Simulation summary

compound & symmetry & functional & remark & formation energy [eV/atom] \\
\hline
monoclinic Zr$_2$Ni$_2$Cu & C2/c & r²SCAN & - & -0.34 \\
Sn2Mg2SSe3 & P3m1 & r²SCAN & - & -0.82 \\
MoNi3 & Pm-3n & RPA@r2SCAN & - & 0.02 \\
rhombohedral SrCaNI & R-3m & r²SCAN & - & -1.40 \\
trigonal ordered In$_{0.25}$Ga$_{0.75}$Sb$_{0.25}$As$_{0.75}$ & P3m1 & r²SCAN & - & -0.34 \\
rhombohedral Zr$_2$AuIn$_3$ & R-3m & PBEsol & - & -0.28 \\
monoclinic PbPt$_2$S$_3$Se$_3$ & Cm & LDA & doubtful: it includes the strain energy of another functional's geometry & -0.36 \\
HfTa2VC3 & R3m & RPA@r2SCAN & - & -0.67 \\